Simulation summary

Calculations on interstitial Ir in alpha-Al2O3 [R-3c] (charge 0, spin 1/2, about C1 symmetry, nucleus: O with 3 Al at 1.81 to 1.98 Å and 1 Ir at 2.05 Å, 2.05 Å from the atom with the most spin) with hybrid DFT (HSE06) (remark: this charge is never the stable one) yield an integrated p spin density inside the atomic PAW sphere of 0.038 electrons.

With hybrid DFT (HSE06), we obtain for Ba on Hf's site next to interstitial Cu in monoclinic HfO2 [P21/c] (charge +1, spin 1, about C1 symmetry, nucleus: O with 1 Cu at 1.90 Å, 2 Hf at 2.02 to 2.14 Å and 1 Ba at 2.44 Å, 1.9 Å from the atom with the most spin) an integrated p spin density inside the atomic PAW sphere of 0.072 electrons.

With hybrid DFT (HSE06), we obtain for a scandium–carbon defect pair (Sc_{Hf}–C_{O}) in HZO (HfZrO₄) [No. 7] (polar orthorhombic phase, Hf and Zr in alternate (001) planes, charge +2, spin 1/2, on the O site with 1 Hf and 2 Zr at a mean 2.11 Å, about C1 symmetry, nucleus: O with 2 Zr at 2.12 to 2.26 Å, 1 Sc at 2.15 Å and 1 Hf at 2.20 Å, 2.68 Å from the atom with the most spin) an integrated p spin density inside the atomic PAW sphere of 0.010 electrons.

With hybrid DFT (HSE06), we obtain for a Tc-for-Ga substitution in monoclinic Ga2O3 (charge +3, spin 1/2, on the Ga site with 4 O at a mean 1.84 Å, about Cs symmetry, nucleus: O with 1 Tc at 1.73 Å and 2 Ga at 2.19 to 2.20 Å, 1.73 Å from the atom with the most spin) an integrated p spin density inside the atomic PAW sphere of 0.054 electrons.

With hybrid DFT (HSE06), we obtain for Ga on Si's site next to S on O's site in alpha-quartz SiO2 [P3221] (charge 0, spin 1/2, about C1 symmetry, nucleus: O with 2 Si at 1.62 Å, 3.08 Å from the atom with the most spin) an integrated p spin density inside the atomic PAW sphere of 0.017 electrons.

Calculations on a nitrogen–aluminum defect pair (N_{O}–Al_{In}) in bixbyite indium(III) oxide [No. 206] (charge +2, spin 1/2, on the In site with 6 O at a mean 2.19 Å, about C1 symmetry, nucleus: O with 1 N at 1.37 Å and 2 In at 2.28 to 2.36 Å, 1.37 Å from the atom with the most spin) with hybrid DFT (HSE06) yield an integrated p spin density inside the atomic PAW sphere of 0.163 electrons.

With hybrid DFT (HSE06), we obtain for a nitrogen–boron defect pair (N_{B}–B_{N}) in h-boron nitride [No. 194] (at the measured lattice, charge +1, spin 1/2, about Cs symmetry, nucleus: N with 1 N at 1.34 Å and 2 B at 1.38 to 1.55 Å, part of the defect, 1.34 Å from the atom with the most spin) an integrated p spin density inside the atomic PAW sphere of 0.213 electrons.

With hybrid DFT (HSE06), we obtain for a silicon–gallium defect pair (Si_{Ge}–Ga_{Ge}) in rutile germania (charge +1, spin 1, about Cs symmetry, nucleus: O with 1 Si at 1.83 Å and 2 Ge at 1.92 Å, 4.86 Å from the atom with the most spin, mean of 2 alike) an integrated p spin density inside the atomic PAW sphere of 0.051 electrons.